Calculated properties

compound  space group  theory  calculated E_gap [eV]
trigonal cadmium scandium oxide Cd2Sc2O5  P-3m1  r²SCAN  2.1
BeWO4  I41/amd  HSE06  3.6
rhombohedral Zr-Be compound ZrBe3  R-3m  r²SCAN  0.0
tetragonal yttrium molybdenum nitride Y3MoN5  P4/nmm  r²SCAN  1.7
rhombohedral NaBiTiReO6  R3  HSE06  1.7
rhombohedral cesium silver fluoride CsAgF6  R-3  HSE06  4.0
orthorhombic Ba2OI2  Ibam  HSE06  4.1
hexagonal palladium vanadium germanide Pd2VGe  P6_3/mmc  r²SCAN  0.0
rhombohedral magnesium silver antimonide Mg3AgSb3  R-3m  r²SCAN+rVV10  0.0
CuHfSnO5  Cc  r²SCAN+rVV10  0.4
tetragonal ordered ZnSe0.5S0.5  P-42c  HSE06  2.9
rhombohedral B2Te3S6  R-3c  HSE06  1.1